| Compound | Space group | System | Theory | Calculated band gap E_g [eV] |
|---|---|---|---|---|
| SrHg2In2 | I4/mmm | (100) surface, 9.1 Å film | SCAN+rVV10 | 0.0 |
| Mg8NiPd5Cu2 intermetallic | P2/m, No. 10 | - | r²SCAN | 0.0 |
| Ta5NbMo6 intermetallic | Immm, No. 71 | - | vdW-DF3-opt2 | 0.0 |
| LaPdZn intermetallic | Pnma, No. 62 | - | r2SCAN+SOC | 0.0 |
| F1 Ga1 S1 | Pnnm, No. 58 | - | r2SCAN+D3(BJ) | 3.7 |
| Zr6PdSe2 (zirconium palladium selenide) | P-62m, No. 189 | (10-10) slab, 6.4 Å slab | HISS | 0.0 |
| Hg2 Mg2 Se1 Te3 | Pm, No. 6 | - | HSE | 1.2 |
| La2YBiTe2 (lanthanum yttrium bismuth telluride) | C2, No. 5 | - | HISS | 0.0 |